First-principles data

amorphous InGaZnO4 (cooled at 270 K/ps), O atom (of a hydroxyl; neighbours Ga at 1.92 Å (which has 4 O), Zn at 2.17 Å (4 O), In at 2.19 Å (6 O); H at 0.989 Å; 0.99 Å from the defect) at interstitial H (charge +1; as a hydroxyl; nearest metals Ga at 2.4 Å, Zn at 2.6 Å, Ga at 2.6 Å, In at 2.7 Å and In at 2.7 Å) | r²SCAN (remark: such values missed their lab check; a learned potential made the glass) | quadrupole coupling C_Q of ¹⁷O -4.36 MHz | field-gradient asymmetry η 0.59